Simulation summary

crystal & symmetry & case & method & result & measured \\
\hline
tetragonal Ti-V-Cu-Pb compound TiVCu$_{3}$Pb$_{3}$ & P4mm, no. 99 & - & DFT-PBEsol & mass density 10.55 g/cm^3; average nearest-neighbor distance ⟨d$_{NN}$⟩ 2.707 angstrom; lattice parameter along the a axis 4.426 angstrom; length of lattice vector c 7.316 angstrom; average nearest-neighbor distance at the 13-coordinate Pb site 3.089 angstrom & - \\
tetragonal Ca$_{2}$TiNbO$_{6}$ (calcium titanium niobium oxide) & P4/mmm, no. 123 & - & DFT-PBE & mass density 4.240 g/cm^3; average nearest-neighbor distance ⟨d$_{NN}$⟩ 2.110 angstrom; lattice parameter along the a axis 3.958 angstrom; length of lattice vector c 7.921 angstrom; average nearest-neighbor distance at the 12-coordinate Ca site 2.804 angstrom & - \\
GaAs (gallium arsenide) & - & - & DFT-PBEsol & mass density 5.288 g/cm^3; average nearest-neighbor distance ⟨d$_{NN}$⟩ 2.452 angstrom; lattice parameter along the a axis 5.664 angstrom; average nearest-neighbor distance at the 4-coordinate As site 2.452 angstrom & density 5.32 g/cm³ (cubic, 298 K), a = 5.653 Å (zincblende, 300 K) \\
orthorhombic CSiO$_{4}$ & Cmmm, no. 65 & - & DFT-PBEsol & mass density 3.879 g/cm^3; average nearest-neighbor distance ⟨d$_{NN}$⟩ 1.630 angstrom; lattice parameter along the a axis 5.959 angstrom; length of lattice vector c 2.425 angstrom; average nearest-neighbor distance at the 6-coordinate C site 1.698 angstrom & - \\
TiHfO4 & Cmmm & - & DFT-PBE & mass density 6.881 g/cm^3; average nearest-neighbor distance ⟨d$_{NN}$⟩ 2.002 angstrom; lattice parameter along the a axis 6.682 angstrom; cell length b 6.737 angstrom; length of lattice vector c 3.113 angstrom; average nearest-neighbor distance at the 6-coordinate Ti site 1.996 angstrom & TiHfO4 (Pbcn): density 7.21 g/cm³ \\
tetragonal In$_{2}$GaSb$_{3}$ (indium gallium antimonide) & I$\bar{4}$m2, no. 119 & - & DFT-PBEsol & mass density 5.645 g/cm^3; average nearest-neighbor distance ⟨d$_{NN}$⟩ 2.746 angstrom; lattice parameter along the a axis 4.518 angstrom; length of lattice vector c 19.16 angstrom; average nearest-neighbor distance at the 4-coordinate Sb site 2.767 angstrom & - \\
2H-ZnS & - & starting from the wurtzite structure & DFT-r2SCAN & mass density 4.130 g/cm^3; average nearest-neighbor distance ⟨d$_{NN}$⟩ 2.334 angstrom; lattice parameter along the a axis 3.806 angstrom; length of lattice vector c 6.245 angstrom; minimum distance from Zn to any other atom 2.334 angstrom & density 4.09 g/cm³ (wurtzite 2H, X-ray density), a = 3.814, c = 6.258 Å (wurtzite, metastable phase, stable above 1020 C) \\
monoclinic In$_{6}$ClBr$_{5}$ & C2/m, no. 12 & - & DFT-r2SCAN & mass density 5.068 g/cm^3; average nearest-neighbor distance ⟨d$_{NN}$⟩ 3.370 angstrom; lattice parameter along the a axis 11.19 angstrom; cell length b 7.894 angstrom; length of lattice vector c 8.793 angstrom; lattice angle β of the conventional cell 108.6 ° & - \\
cubic ordered NaTa$_{0.5}$Nb$_{0.5}$O$_{3}$ & Fm$\bar{3}$m, no. 225 & - & DFT-PBEsol & mass density 5.620 g/cm^3; average nearest-neighbor distance ⟨d$_{NN}$⟩ 2.135 angstrom; lattice parameter along the a axis 7.892 angstrom; average nearest-neighbor distance at the 12-coordinate Na site 2.790 angstrom & - \\
Sr2TiHfO6 & P4/mmm & - & DFT-PBE & mass density 6.211 g/cm^3; average nearest-neighbor distance ⟨d$_{NN}$⟩ 2.152 angstrom; lattice parameter along the a axis 4.064 angstrom; length of lattice vector c 8.054 angstrom; average nearest-neighbor distance at the 6-coordinate Hf site 2.055 angstrom & - \\
orthorhombic ordered Hf$_{0.5}$Zr$_{0.5}$S$_{2}$ & Pmmn, no. 59 & - & DFT-PBE & mass density 5.332 g/cm^3; average nearest-neighbor distance ⟨d$_{NN}$⟩ 2.544 angstrom; lattice parameter along the a axis 4.396 angstrom; cell length b 4.399 angstrom; length of lattice vector c 12.81 angstrom; average nearest-neighbor distance at the 2-coordinate S site 2.545 angstrom & - \\
orthorhombic CoPdB (cobalt palladium boride) & Ima2, no. 46 & - & DFT-PBEsol & mass density 9.745 g/cm^3; average nearest-neighbor distance ⟨d$_{NN}$⟩ 2.109 angstrom; lattice parameter along the a axis 4.444 angstrom; cell length b 5.248 angstrom; length of lattice vector c 5.149 angstrom; average nearest-neighbor distance at the 15-coordinate Pd site 2.590 angstrom & - \\